DFT results

Compound & Case & Functional & Remark & Result \\
\hline
MoO2Cl2 adsorbed on amorphous Ta2O5 with 4.7 OH per nm² & coverage 0.79 per nm², intact & HSE06-D3//r2SCAN+rVV10 & not checked against measurements; distant slab atoms move, so it may depend on the cell's size; one small patch, and a learned potential made the glass; the surface is metastable, as it has a lower form & binding energy to the surface (negative if bound) -1.61 eV \\
Mo(110), with half a layer of O in threefold hollows (2×1) & band of the antisymmetric deformation of CH3 bonded to N (3 modes per cell) at the reacting site after the step SiMe3(NMe2) → SiMe3* + NMe2*, 1.1 nm² cell & r2SCAN+rVV10 & such values missed their lab check in r2SCAN+rVV10; the product may have lower forms & minimum harmonic wavenumber among the band's modes 1450 cm-1; ν̃_harm of the band's highest-wavenumber component 1481 cm-1 \\